1. Mg2YAg (space group F-43m), neutral Y-on-Mg antisite (next to 4 Mg and 4 Y), 32-atom cell, from the pure elements: r2SCAN meta-GGA formation energy 1.0 eV
2. Al3GaInP5 (space group Cm, no. 8), neutral Ga_i center, 30-atom simulation cell, with respect to the elemental phases: HSE06 hybrid DFT (remark: doubtful: it includes the strain energy of another functional's geometry) formation energy 3.7 eV